GGA-PBE predicts that a neutral Rb vacancy in rock-salt RbBr (Fm-3m) (32-atom cell, Br-rich) (remark: doubtful) has a ΔEf of 1.02 eV.

DFT-LDA predicts that a neutral vacancy on the Al sublattice (V(Al)) in rhombohedral AlF3 (32-atom host supercell, F-rich regime) (remark: doubtful: it includes the strain energy of another functional's geometry) has a ΔEf of 3.57 eV.